Computed values

[LAK on r²SCAN geometries] amorphous InGaZnO4, Zn atom (bonded to 5 O; 3.89 Å from the defect) at an O vacancy (charge 0; the missing O was bonded to 1 In, 1 Ga and 2 Zn; nearest metals Zn at 1.5 Å, Ga at 2.0 Å, Zn at 2.3 Å, In at 2.9 Å and Ga at 3.3 Å) (remark: such values missed their lab check; a learned potential made the glass): ⁶⁷Zn NMR quadrupolar coupling parameter C_Q = 13.8 MHz